With r2SCAN+D3(BJ), we obtain for Sb at the Hg position (Sb_Hg) in tetragonal ordered Mg0.25Hg0.25Zn0.5Te (space group I-4, tetragonal) (1 in 4) a computed maximum bandgap in the neighbourhood of the Fermi energy of 0.414 eV and a computed gap between the highest occupied and lowest unoccupied levels of 0.000 eV.